formula & space group & system & theory & remark & result \\
\hline
tetragonal Li2Sn5 & P4/mbm & (100) slab, 10.2-Å-thick slab & DFT-r2SCAN & - & electronic density of states near the Fermi level (within about 0.2 eV) 0.469 states/eV per atom \\
TaNb2CN2 & Imm2 & - & DFT-PBEsol & - & electronic density of states near the Fermi level (within about 0.2 eV) 0.365 states/eV per atom \\
trigonal PtSeTe & P3m1 & (11-20) slab, 7.8-Å-thick slab & DFT-PBEsol & - & electronic density of states near the Fermi level (within about 0.2 eV) 0.666 states/eV per atom \\
rhombohedral molybdenum diboride & - & (11-20) slab, 7.5-Å-thick slab & DFT (LDA) & - & electronic density of states near the Fermi level (within about 0.2 eV) 0.441 states/eV per atom \\
B27 titanium monosilicide & - & (100) slab, 9.8-Å-thick slab & LDA (VWN) & - & electronic density of states near the Fermi level (within about 0.2 eV) 0.603 states/eV per atom \\
copper & - & (110) slab, 6.3-Å-thick slab & DFT (LDA) & doubtful & electronic density of states near the Fermi level (within about 0.2 eV) 0.282 states/eV per atom \\
orthorhombic lanthanum tritelluride & Cmcm & isolated sheet, 2-layer slab & PBEsol+D3(BJ) & doubtful & electronic density of states near the Fermi level (within about 0.2 eV) 0.262 states/eV per atom \\
monoclinic Mo4W3 & C2/m & (001) slab, 15.7-Å-thick slab & DFT-PBE & - & electronic density of states near the Fermi level (within about 0.2 eV) 0.736 states/eV per atom \\
MoSi4W & - & thin (100)-oriented layer, ~8 Å thick ({001} of the parent tetragonal lattice) & DFT (LDA) & - & electronic density of states near the Fermi level (within about 0.2 eV) 0.575 states/eV per atom \\
MoGeSi & Cmmm & (100) surface, 7.0 Å film & DFT-PBE & - & electronic density of states near the Fermi level (within about 0.2 eV) 0.743 states/eV per atom \\
MnP-type platinum silicide & - & - & DFT (LDA) & - & electronic density of states near the Fermi level (within about 0.2 eV) 0.224 states/eV per atom \\
trigonal N3Sc2Y & P-3m1 & (10-10) slab, 5.6-Å-thick slab & DFT-PBEsol & - & electronic density of states near the Fermi level (within about 0.2 eV) 0.447 states/eV per atom \\
tetragonal C3HfNbTa & I4mm & (110) slab, 4.5-Å-thick slab & DFT-PBEsol & - & electronic density of states near the Fermi level (within about 0.2 eV) 0.384 states/eV per atom \\
TiNbN2 & I41/amd & (001) surface, 4.3 Å film & DFT-r2SCAN & - & electronic density of states near the Fermi level (within about 0.2 eV) 0.609 states/eV per atom \\
tetragonal AlMn3Zn2 & P4/mmm & (110) slab, 3.9-Å-thick slab & AM05 & - & electronic density of states near the Fermi level (within about 0.2 eV) 0.926 states/eV per atom; spin polarisation of the electronic states near the Fermi level -56.92 %; largest atomic spin magnetic moment 3.941 Bohr magnetons \\
monoclinic Si2TiZr & P21/m & (100) slab, 5.1-Å-thick slab & DFT-PBE & - & electronic density of states near the Fermi level (within about 0.2 eV) 0.664 states/eV per atom \\
tetragonal HgIn2 & I4/mmm & (100) slab, 8.6-Å-thick slab & DFT-PBEsol & - & electronic density of states near the Fermi level (within about 0.2 eV) 0.435 states/eV per atom \\
hexagonal MoRu3 & P63/mmc & (0001) slab, 12.9-Å-thick slab & DFT-PBEsol & - & electronic density of states near the Fermi level (within about 0.2 eV) 0.910 states/eV per atom \\
Ru & - & (001) film, about 9 Å thick & DFT-PBEsol & - & electronic density of states near the Fermi level (within about 0.2 eV) 1.469 states/eV per atom \\
orthorhombic vanadium-gallium & Cmmm & - & DFT-PBE & - & electronic density of states near the Fermi level (within about 0.2 eV) 1.135 states/eV per atom; ⟨vF⟩ 2.832 10⁵ m/s \\
rhombohedral AlO3Ti & R3c & (11-20) slab, 4.9-Å-thick slab & DFT (LDA) & - & electronic density of states near the Fermi level (within about 0.2 eV) 0.344 states/eV per atom; spin polarisation of the electronic states near the Fermi level 81.33 %; largest atomic spin magnetic moment 0.733 Bohr magnetons \\
TaNi3 & Pmmn & (100) surface, 4.2 Å film & DFT-PBE & doubtful & electronic density of states near the Fermi level (within about 0.2 eV) 0.756 states/eV per atom \\
tetragonal CoNi2Si6 & I4/mmm & (100) slab, 5.7-Å-thick slab & DFT-r2SCAN & - & electronic density of states near the Fermi level (within about 0.2 eV) 0.516 states/eV per atom \\
TaMoN2 & P-3m1 & - & DFT-PBE & - & electronic density of states near the Fermi level (within about 0.2 eV) 0.404 states/eV per atom; ⟨vF⟩ 5.991 10⁵ m/s \\
Mn2SbPSe6 & R3 & - & rVV10 & - & electronic density of states near the Fermi level (within about 0.2 eV) 0.368 states/eV per atom; spin polarisation of the electronic states near the Fermi level 84.76 %; largest atomic spin magnetic moment 3.758 Bohr magnetons \\
tetragonal CoNiPd & I4mm & (110) slab, 5.5-Å-thick slab & DFT-PBEsol & - & electronic density of states near the Fermi level (within about 0.2 eV) 1.381 states/eV per atom; spin polarisation of the electronic states near the Fermi level -77.61 %; largest atomic spin magnetic moment 1.977 Bohr magnetons \\
tetragonal BeFeNi2 & P4/mmm & - & DFT-PBE & - & electronic density of states near the Fermi level (within about 0.2 eV) 0.518 states/eV per atom; ⟨vF⟩ 4.294 10⁵ m/s; spin polarisation of the electronic states near the Fermi level -21.45 %; largest atomic spin magnetic moment 2.677 Bohr magnetons \\
tetragonal NbRh & P4/mmm & (110) slab, 6.0-Å-thick slab & DFT-r2SCAN & - & electronic density of states near the Fermi level (within about 0.2 eV) 1.004 states/eV per atom \\
monoclinic Al5Ni & P2/m & (001) slab, 6.5-Å-thick slab & DFT-r2SCAN & doubtful & electronic density of states near the Fermi level (within about 0.2 eV) 0.456 states/eV per atom \\
L11 CuNi & R-3m & - & RPBE & doubtful & electronic density of states near the Fermi level (within about 0.2 eV) 0.838 states/eV per atom; spin polarisation of the electronic states near the Fermi level -29.54 %; largest atomic spin magnetic moment 0.212 Bohr magnetons \\
tetragonal CoFeO2 & P4/mmm & (110) slab, 4.2-Å-thick slab & revPBE & not the ground state & electronic density of states near the Fermi level (within about 0.2 eV) 0.513 states/eV per atom; spin polarisation of the electronic states near the Fermi level -94.07 %; largest atomic spin magnetic moment 3.696 Bohr magnetons \\
trigonal Al5CuNiPt2 & P3m1 & - & DFT (LDA) & - & electronic density of states near the Fermi level (within about 0.2 eV) 0.499 states/eV per atom \\